DFT results

Q: What does PBEsol give for F_O in a stack of (010)-oriented m-ZrO₂ between (001)-oriented TiN electrodes with an O excess of 5.5 nm⁻² (mixed Ti/Zr site (1 Ti, 2 Zr), 2.0 Å from the electrode's outermost plane at interface 1, 9.2×10¹³ cm⁻²) (remark: one site in one model)?
A: The Bader electron transfer from the defect to the electrode is 0.31 and the Bader charge on F is -0.77 e.

Q: What does r²SCAN give for N_O in orthorhombic Hf₀.₅Zr₀.₅O₂ between TiN(111) electrodes with 5.6 extra O per nm² (in o-Hf₀.₅Zr₀.₅O₂, 4.0 Å from the electrode surface plane at interface 1, 2 Hf + 1 Zr site coordination, areal density 6.3×10¹³ cm⁻²) (remark: one site in one model)?
A: The Bader electron transfer from the defect to the electrode is -0.37, the Bader charge on N is -1.69 e and the length of the shortest bond formed by the N atom, with Hf is 2.01 angstrom.

Q: What does PBEsol give for substitutional N_O in the a-Al₂O₃-based stack between TaN(001) electrodes, O excess 4.8 nm⁻² (mixed Al/Ta site (2 Al, 1 Ta), 2.1 Å from the electrode's outermost plane at interface 1, 8.0×10¹³ cm⁻²) (remark: one site in one model)?
A: The Bader electron transfer from the defect to the electrode is -0.19 and the Bader charge on N is -1.63 e.

Task: estimate the LAK result for substitutional F on the O site in the Ti₃AlC(001)/m-HfO₂(001)/Ti₃AlC(001) metal–insulator–metal stack (mixed Hf/Ti site (2 Hf, 1 Ti), 2.7 Å from the electrode's outermost plane at interface 1, 7.5×10¹³ cm⁻²) (remark: one site in one model; the defect moves or rebonds away from this site).
Answer: Bader electron transfer from the defect to the electrode 0.10 and Bader charge on F -0.85 e

Task: estimate the r²SCAN result for Si on Hf's site in a stack of monoclinic HfO2(001) between TaN(001) electrodes (2.5 Å from the electrode's outer plane at interface 1, at a site bonded to 1 N + 6 O, 7.5×10¹³ per cm²) (remark: one site in one model).
Answer: Bader electron transfer from the defect to the electrode 0.15, length of the shortest bond formed by the Si atom, with O 1.65 angstrom and Bader charge on Si 3.21 e

Q: What does PBEsol give for La-for-Al substitution in the TiN(001)/a-Al₂O₃/TiN(001) stack (excess O: 5.2 nm⁻²) (3.6 Å from the electrode's outer plane at interface 1, in the amorphous Al2O3, at a site bonded to 1 N + 5 O, 8.6×10¹³ per cm²) (remark: one site in one model; the defect moves or rebonds away from this site)?
A: The Bader electron transfer from the defect to the electrode is -0.16 and the Bader charge on La is 2.14 e.

Task: estimate the r²SCAN result for Nb replacing Al in the Mo(110) / a-Al₂O₃ / Mo(110) stack with 6.2 O atoms per nm² in excess (2.1 Å from the outermost electrode plane at interface 1, site bonded to 5 O, 8.9×10¹³ cm⁻²) (remark: one site in one model).
Answer: Bader electron transfer from the defect to the electrode 0.26, length of the shortest bond formed by the Nb atom, with O 2.02 angstrom and Bader charge on Nb 2.04 e

Task: estimate the r²SCAN result for an O vacancy in an W(110)/monoclinic HfO₂(010)/W(110) stack (mixed Hf/W site (1 Hf, 2 W), 1.7 Å from the electrode's outermost plane at interface 1, 9.4×10¹³ cm⁻²) (remark: one site in one model).
Answer: Bader electron transfer from the defect to the electrode 1.00 and minimum W-W distance across the vacant site 2.74 angstrom

Task: estimate the HSE06 result for interstitial O in a TiN(001)/m-HfO₂(010)/TiN(001) stack (distance to the outermost electrode plane 2.1 Å, interface 2, sheet density 9.4×10¹³ cm⁻²) (remark: one site in one model; the defect moves or rebonds away from this site; includes another atom's leaving its site).
Answer: Bader electron transfer from the defect to the electrode -0.04 and Bader charge on O -1.40 e

Task: estimate the r²SCAN result for H-for-O substitution in the W(110)/a-Al₂O₃/W(110) stack (excess O: 6.2 nm⁻²) (mixed Al/W site (1 Al, 3 W), 1.5 Å from the electrode's outermost plane at interface 1, 8.8×10¹³ cm⁻²) (remark: one site in one model; the defect moves or rebonds away from this site).
Answer: Bader electron transfer from the defect to the electrode 0.63, length of the shortest bond formed by the H atom, with W 1.76 angstrom and Bader charge on H -0.61 e

Task: estimate the r²SCAN result for Si in place of Hf in a stack of (010) monoclinic HfO₂ between (110) Mo electrodes (mixed Mo/O site (1 Mo, 5 O), 2.9 Å from the electrode's outermost plane at interface 1, 9.4×10¹³ cm⁻²) (remark: one site in one model; includes another atom's leaving its site).
Answer: Bader electron transfer from the defect to the electrode -0.81, length of the shortest bond formed by the Si atom, with O 1.68 angstrom and Bader charge on Si 1.98 e

Task: estimate the PBEsol result for H_i in an a-Ta₂O₅ stack between TiN(001) electrodes with 5.2 O/nm² in excess (distance to the outermost electrode plane 2.4 Å, interface 1, sheet density 8.6×10¹³ cm⁻²) (remark: one site in one model).
Answer: Bader electron transfer from the defect to the electrode 0.29 and Bader charge on H 0.60 e

Q: What does r²SCAN give for interstitial nitrogen in a monoclinic HfO₂(001) stack between TaC(001) electrodes (distance to the outermost electrode plane 2.0 Å, interface 1, sheet density 7.5×10¹³ cm⁻²) (remark: one site in one model; the defect moves or rebonds away from this site)?
A: The Bader electron transfer from the defect to the electrode is -1.25, the length of the shortest bond formed by the N atom, with Ta is 1.97 angstrom and the Bader charge on N is -1.63 e.

Task: estimate the PBEsol result for interstitial O in a stack of amorphous HfO2 and amorphous SiO2 between TiN(001) electrodes with 1.7 more O per nm² (2.0 Å from the electrode's outer plane at interface 2 (with the amorphous SiO2), 8.6×10¹³ per cm²) (remark: one site in one model).
Answer: Bader electron transfer from the defect to the electrode -0.79 and Bader charge on O -1.13 e

Q: What does r²SCAN give for Al_Hf in W(001)/o-Hf₀.₅Zr₀.₅O₂/W(001) (in orthorhombic Hf₀.₅Zr₀.₅O₂, 3.1 Å from the outermost electrode plane at interface 1, site coordinated by 6 O, areal density 7.5×10¹³ cm⁻²) (remark: one site in one model)?
A: The Bader electron transfer from the defect to the electrode is -0.38, the length of the shortest bond formed by the Al atom, with O is 1.72 angstrom and the Bader charge on Al is 2.58 e.

Q: What does PBEsol give for Si_Al in the Ru(0001)/a-Al₂O₃/Ru(0001) stack (mixed O/Ru site (3 O, 2 Ru), 2.4 Å from the electrode's outermost plane at interface 1, 10.5×10¹³ cm⁻²) (remark: one site in one model)?
A: The Bader electron transfer from the defect to the electrode is -0.17 and the Bader charge on Si is 2.08 e.

Task: estimate the HSE06 result for F on O's site in a stack of amorphous SiO2 between Ru(0001) electrodes with 1.1 more O per nm² (2.4 Å from the electrode's outer plane at interface 1, at a site bonded to 1 Ru + 1 Si, 10.5×10¹³ per cm²) (remark: one site in one model; run without spin).
Answer: Bader electron transfer from the defect to the electrode 0.48 and Bader charge on F -0.88 e

Task: estimate the LAK result for vacant O site in a stack of non-crystalline SiO₂ between TiN(001) contacts with 1.7×10¹⁴ more O atoms per cm² (mixed Si/Ti site (2 Si, 1 Ti), 2.0 Å from the electrode's outermost plane at interface 1, 8.6×10¹³ cm⁻²) (remark: one site in one model).
Answer: Bader electron transfer from the defect to the electrode 0.04